Calculated properties

Within HSE06 on r²SCAN geometries, an O atom (bonded to 2 In and 1 Ga at 1.82 to 2.16 Å) in underdense amorphous InGaZnO$_{4}$ of density 4.75 g/cm³ (non-defective cell, melt-quench realization 7) (remark: such values missed their lab check; a learned potential made the glass) is found to have an oxygen-17 quadrupolar coupling C_Q of 5.16 MHz.